1. amorphous HfO2 with 6.7 OH per nm², surface Hf atom (bonded to 6 O, and to Cl of the adsorbate; 1.4 Å below the adsorbate-free surface's top heavy atom) beside intact adsorbed TaCl5, coverage 0.84 per nm²: HSE06 ΔSCF on r2SCAN+rVV10 geometries (remark: its lab check passed, but had no case like this; one small patch, and a learned potential made the glass; a bond of the surface opens; less sure for a transition metal in a compound) Hf 4f7/2 core-level shift with respect to the substrate line 0.81 eV